Calculated properties

According to DD-RSH-CAM, Cu on Ti's site in tetragonal BaTiO3 (space group P4mm) (remark: the perfect host is probably unstable at 0 K) has a nearest-neighbor Cu-O distance (charge state +1) of 1.93 angstrom, a magnitude of the Cu displacement from its lattice site for defect charge +1 of 0.51 angstrom, a nearest-neighbor Cu-O distance (charge state 0) of 1.99 angstrom and a magnitude of the Cu displacement from its lattice site for defect charge 0 of 0.21 angstrom.